Computed values

pyrochlore La2Hf2O7 (Fd-3m, no. 227) | r²SCAN+rVV10, Reuss's bound at 300 K | bulk modulus in the Reuss approximation at T = 300 K from the r2SCAN meta-GGA: 173.1 GPa
Ba2NiWO6 (Fm-3m) | r²SCAN, Reuss's bound at 300 K | bulk modulus in the Reuss approximation at T = 300 K from the r2SCAN meta-GGA: 137.7 GPa
intermetallic CrZn5 (Cmmm, no. 65) | r²SCAN, Reuss's bound at 300 K | bulk modulus in the Reuss approximation at T = 300 K from the r2SCAN meta-GGA: 85.1 GPa
Cs2Li2GeO4 (P-1, no. 2) | r²SCAN, Reuss's bound at 300 K | bulk modulus in the Reuss approximation at T = 300 K from the r2SCAN meta-GGA: 31.5 GPa
lanthanum titanium selenide LaTi4Se8 (C2, no. 5) | r²SCAN, Reuss's bound at 300 K | bulk modulus in the Reuss approximation at T = 300 K from the r2SCAN meta-GGA: 44.2 GPa
NiMnFeS4 (Imma) | r²SCAN, Reuss's bound at 300 K | bulk modulus in the Reuss approximation at T = 300 K from the r2SCAN meta-GGA: 79.9 GPa
Cu2InBSe4 (I-42m, no. 121) | r²SCAN, Reuss's bound at 300 K | bulk modulus in the Reuss approximation at T = 300 K from the r2SCAN meta-GGA: 72.9 GPa
Ta3Te4Se2 (C2/m) | r²SCAN+rVV10, Reuss's bound at 300 K | bulk modulus in the Reuss approximation at T = 300 K from the r2SCAN meta-GGA: 26.0 GPa
ilmenite-type CuVO3 (R-3, no. 148) | r²SCAN+rVV10, Reuss's bound at 300 K | bulk modulus in the Reuss approximation at T = 300 K from the r2SCAN meta-GGA: 159.0 GPa
CuAu-ordered CuInS2 (P-4m2) | r²SCAN, Reuss's bound at 300 K | bulk modulus in the Reuss approximation at T = 300 K from the r2SCAN meta-GGA: 71.2 GPa [observed: CuInS2 (chalcopyrite, I-42d): bulk modulus = 71.1 GPa]
Cr4SnS8 (F-43m) | r²SCAN, Reuss's bound at 300 K | bulk modulus in the Reuss approximation at T = 300 K from the r2SCAN meta-GGA: 58.2 GPa
calcium palladium oxide Ca2Pd3O8 (C2/m, no. 12) | r²SCAN, Reuss's bound at 300 K | bulk modulus in the Reuss approximation at T = 300 K from the r2SCAN meta-GGA: 122.7 GPa